First-principles data

## SiCl$_4$ adsorbed on the C$_6$H$_6$-precovered, Si-terminated C54-TiSi$_2$(111) surface (1.7 C$_6$H$_6$/nm²), surface cell area 1.82 nm²
RPBE//rev-vdW-DF2 results
remark: the same calculation in rev-vdW-DF2 missed its lab check on clean surfaces
adsorption energy (negative if bound): 0.16 eV

## Al(MeCp)(CH3)2 adsorbed on Al-terminated D023-ZrAl3(110)
r2SCAN+rVV10//rev-vdW-DF2 results
remark: the same calculation in rev-vdW-DF2 missed its lab check; some starts fell apart, so it may be short-lived
adsorption energy (negative if bound): -1.68 eV
formation energy (against Al(s), CH4(g) and H2(g)): 6.81 eV

## CO/fluorinated MgO(111), 13.1 nm⁻² bridging F, non-dissociative adsorption, θ = 1.09 nm⁻²
HSE06-D3//r2SCAN+rVV10 results
remark: not checked against measurements
adsorption energy (negative if bound): -0.15 eV

## Ru(Me-amd)2(CO)2 adsorbed on Ru(10-15) precovered with 1.8 Me-amd per nm², 1.69 nm² cell, Me-amd: N,N'-dimethylacetamidinate
r2SCAN+rVV10//rev-vdW-DF2 results
remark: the same calculation in rev-vdW-DF2 missed its lab check on clean surfaces
adsorption energy (negative if bound): -4.81 eV

## SiCl$_4$/Si-terminated Mo$_3$Si(110) with an Cl precoverage of 4.4 nm⁻², surface cell area 1.35 nm²
r2SCAN+rVV10//rev-vdW-DF2 results
remark: the same calculation in rev-vdW-DF2 missed its lab check on clean surfaces
adsorption energy (negative if bound): -0.58 eV

## SiH3Cl adsorbed on Si-terminated CoSi2(111) precovered with 6.3 CH2CHCH2 per nm², 1.12 nm² cell
RPBE//rev-vdW-DF2 results
remark: the same calculation in rev-vdW-DF2 missed its lab check on clean surfaces; the surface itself rearranges; the search may have missed a lower arrangement of the layer
adsorption energy (negative if bound): 0.14 eV
change in adsorption energy from the clean surface (positive if weaker): 0.00 eV

## CH$_4$ adsorbed on hydroxylated monoclinic ZrO$_2$(-111), with 2.3 terminal OH, 2.3 bridging OH and 2.3 H$_2$O per nm², non-dissociative adsorption, θ = 0.75 nm⁻²
RPBE-D3//r2SCAN+rVV10 results
remark: not checked against measurements
adsorption energy (negative if bound): -0.22 eV

## ZrCp(NMe2)3 adsorbed on Si(100)-(2×1), with one F on each dimer atom, non-dissociative adsorption, θ = 0.85 nm⁻²
rev-vdW-DF2//r2SCAN+rVV10 results
remark: not checked against measurements; at best metastable, as a reacted form is lower in r2SCAN+rVV10
adsorption energy (negative if bound): -1.30 eV

## Si(OEt)4 adsorbed on bare hexagonal La2O3(0001), non-dissociative adsorption, θ = 0.83 nm⁻²
HSE06-D3//r2SCAN+rVV10 results
remark: not checked against measurements
adsorption energy (negative if bound): -2.86 eV

## HCOOH on the (321) surface of molybdenum precovered with 10.8 fluorine atoms per nm², surface cell area 1.11 nm²
rev-vdW-DF2 results
remark: this method missed its lab check on clean surfaces
adsorption energy (negative if bound): -0.64 eV
change in adsorption energy from the clean surface (positive if weaker): 1.12 eV

## atomic I adsorbed on Rh(111) precovered with 7.0 Cl per nm², 1.01 nm² cell
r2SCAN+rVV10//rev-vdW-DF2 results
remark: the same calculation in rev-vdW-DF2 missed its lab check on clean surfaces; the slab's lower magnetic state isn't used
adsorption energy (negative if bound): -2.18 eV
change in adsorption energy from the clean surface (positive if weaker): 1.44 eV

## B$_2$H$_6$ on clean monoclinic HfO$_2$(001), non-dissociative adsorption, θ = 0.95 nm⁻²
rev-vdW-DF2//r2SCAN+rVV10 results
remark: not checked against measurements; the surface is metastable, as it has a lower form; at best metastable, as a reacted form is lower in r2SCAN+rVV10; a bond of the surface opens
adsorption energy (negative if bound): -0.67 eV

## SiH(CH3)3 adsorbed on Ir(111) precovered with 3.1 acac per nm², 1.61 nm² cell, acac: acetylacetonate
RPBE//rev-vdW-DF2 results
remark: the same calculation in rev-vdW-DF2 missed its lab check on clean surfaces; the layer has a lower arrangement that the search missed; the search may have missed a lower arrangement of the layer
adsorption energy (negative if bound): 0.31 eV

## Ti(NMe2)4 adsorbed on Si0.5Ge0.5(100), with OH on each dimer's Si and H on its Ge, on alternate sides of the row, non-dissociative adsorption, θ = 0.82 nm⁻²
r2SCAN+rVV10 results
remark: not checked against measurements; one random arrangement of the alloy
adsorption energy (negative if bound): -1.05 eV

## hexafluoroacetylacetone (enol) adsorbed on hydroxylated bixbyite In2O3(111), with 3.4 bridging OH per nm², coverage 0.56 per nm², intact
HSE06-D3//r2SCAN+rVV10 results
remark: not checked against measurements; at best metastable, as a reacted form is lower in r2SCAN+rVV10
adsorption energy (negative if bound): -1.50 eV

## NbCl$_5$/Si-terminated NbSi$_2$(10-12) with an H precoverage of 9.8 nm⁻², surface cell area 1.53 nm²
RPBE//rev-vdW-DF2 results
remark: the same calculation in rev-vdW-DF2 missed its lab check on clean surfaces; the surface itself rearranges; the layer rearranges into a higher form than its reference, and a lower one may exist
adsorption energy (negative if bound): 0.58 eV

## N$_2$(ads) on clean Cu(100), non-dissociative adsorption, θ = 0.99 nm⁻²
RPBE results
remark: the same calculation in r2SCAN+rVV10 missed its lab check
adsorption energy (negative if bound): 0.15 eV

## CF2 adsorbed on α-cristobalite SiO2(101) with 4.9 OCH3 per nm², coverage 0.61 per nm², intact
RPBE-D3//r2SCAN+rVV10 results
remark: not checked against measurements; distant slab atoms move, so it may depend on the cell's size; at best metastable, as a reacted form is lower in r2SCAN+rVV10
adsorption energy (negative if bound): -0.09 eV

## SiHCl$_3$ on the Ni-terminated (100) surface of δ-Ni$_2$Si (axes b < a < c) bearing 2.9 CH$_2$CHCH$_2$ species per nm², surface cell area 1.05 nm²
RPBE//rev-vdW-DF2 results
remark: the same calculation in rev-vdW-DF2 missed its lab check on clean surfaces; the layer rearranges into a higher form than its reference, and a lower one may exist; a pose with a barely broken bond is lower; an adsorbed state may be short-lived
adsorption energy (negative if bound): 0.83 eV

## WF6 adsorbed on β-Si3N4(0001) with 6.0 Cl and 6.0 NH per nm², coverage 0.67 per nm², intact
ωB97M-V//r2SCAN+rVV10 results
remark: not checked against measurements; at best metastable, as a reacted form is lower in r2SCAN+rVV10
adsorption energy (negative if bound): -0.24 eV

## NO adsorbed on bare In0.5Ga0.5As(110), coverage 0.69 per nm², intact
HSE06-D3//r2SCAN+rVV10 results
remark: the same calculation in r2SCAN+rVV10 missed its lab check; the alloy is an ordered stand-in; a bond of the surface opens
adsorption energy (negative if bound): -0.12 eV

## RuCp2 adsorbed on Ge(111), with one H on each top Ge atom, non-dissociative adsorption, θ = 0.80 nm⁻²
ωB97M-V//r2SCAN+rVV10 results
remark: not checked against measurements
adsorption energy (negative if bound): -0.50 eV

## Si3H8 adsorbed on Ni/Si-terminated NiSi(111) precovered with 1.9 Me-amd per nm², 1.54 nm² cell, Me-amd: N,N'-dimethylacetamidinate
RPBE//rev-vdW-DF2 results
remark: the same calculation in rev-vdW-DF2 missed its lab check on clean surfaces; the layer rearranges into a higher form than its reference, and a lower one may exist; an adsorbed state may be short-lived; it may split as it lands; the search may have missed a lower arrangement of the layer
adsorption energy (negative if bound): 0.30 eV

## InMe3 adsorbed on bare TiC(100), coverage 0.82 per nm², intact
vdW-DF2 results
remark: the same calculation in r2SCAN+rVV10 missed its lab check; at best metastable, as a reacted form is lower in r2SCAN+rVV10
adsorption energy (negative if bound): -0.81 eV

## OH adsorbed on Pt(111), with a quarter layer of O in fcc hollows (2×2), coverage 0.94 per nm², intact
r2SCAN+rVV10 results
remark: not checked against measurements; the program warned about an electronic state
adsorption energy (negative if bound): -2.24 eV

## CF$_2$/TiO$_2$-terminated tetragonal SrTiO$_3$(001) (clean), non-dissociative adsorption, θ = 0.83 nm⁻²
HSE06-D3//r2SCAN+rVV10 results
remark: not checked against measurements; the real surface's reconstruction is left out; at best metastable, as a reacted form is lower in r2SCAN+rVV10
adsorption energy (negative if bound): -2.35 eV

## CH$_2$CHCCH on Al-terminated Ni$_2$Al$_3$(10-11)
rev-vdW-DF2 results
remark: this method missed its lab check
adsorption energy (negative if bound): -3.63 eV
formation energy (against CH4(g) and H2(g)): 3.27 eV

## BCl3 adsorbed on bare RuO2(110), coverage 0.85 per nm², intact
rev-vdW-DF2 results
remark: the same calculation in r2SCAN+rVV10 missed its lab check; at best metastable, as a reacted form is lower in r2SCAN+rVV10
adsorption energy (negative if bound): -1.59 eV

## Al(iPr-amd)Cl2 adsorbed on Al/Cu-terminated θ-CuAl2(101), iPr-amd: N,N'-diisopropylacetamidinate
r2SCAN+rVV10//rev-vdW-DF2 results
remark: the same calculation in rev-vdW-DF2 missed its lab check
adsorption energy (negative if bound): -1.35 eV
formation energy (against Al(s), CH4(g), NH3(g), HCl(g) and H2(g)): 2.41 eV

## 2,2,6,6-tetramethyl-3,5-heptanedione (enol) adsorbed on hydroxylated anatase TiO2(001), with 4.7 terminal OH per nm², coverage 0.39 per nm², intact
r2SCAN+rVV10 results
remark: not checked against measurements; the real surface's reconstruction is left out
adsorption energy (negative if bound): -1.12 eV

## O$_2$ on the bare GaSb(110) surface, non-dissociative adsorption, θ = 0.63 nm⁻²
r2SCAN+rVV10 results
remark: this method missed its lab check; a bond of the surface opens
adsorption energy (negative if bound): -1.45 eV

## Hf(NMe2)4 adsorbed on bare GaP(110), coverage 0.80 per nm², intact
rev-vdW-DF2//r2SCAN+rVV10 results
remark: the same calculation in r2SCAN+rVV10 missed its lab check
adsorption energy (negative if bound): -1.94 eV